Computed values

DFT-PBEsol run on orthorhombic Zr3Ti2Si3 in Cmcm finished: mean density of states in a window of roughly ±0.4 eV centred on EF = 0.861 states/eV per atom